Crystal & Space group & Case & Theory & Remark & Result \\
\hline
B2CTe & - & two-dimensional structure & DFT-PBE & doubtful & WF 2.9 eV \\
ferroelectric orthorhombic hafnium(IV) oxide & - & copper substituting for hafnium, 1 in 8 & DFT-PBEsol & - & unit cell dimension a 5.211 Å; cell length b 4.971 Å; cell length c 5.038 Å; mean distance between the dopant and its 7 nearest neighbours 2.145 Å; atomic volume change ΔΩ/Ω0 -1.402 % \\
beta-tungsten silicide & - & (0001) face, 6.6 Å film & DFT (LDA) & doubtful: it includes the strain energy of another functional's geometry & surface energy 2.4 J m⁻² \\
IrPd2NiGe2 & P-4m2, #115 & - & DFT (LDA) & - & near-Fermi-level density of states (DOS, window half-width ≈ 0.4 eV) 0.406 states/eV per atom \\